DFT results

When a (11-20) slab of Hg1 Mg1 S4 Zn2 in R3m, no. 160 (film 5.9 angstroms in thickness) is calculated with DFT (PBEsol), the calculated E_gap is 2.16 eV.

We ran DFT (r2SCAN) on a (110) slab of Ag5 Bi1 Mg4 in P4/mmm, no. 123 (film 7.1 angstroms in thickness) and found that its calculated E_gap is 0.00 eV.

When ScLaSe3 in P21/m is calculated with hybrid DFT (HSE06), the calculated E_gap is 1.67 eV.

When Zr2Pt2GeSi in R3m is calculated with DFT (PBEsol), the calculated E_gap is 1.31 eV.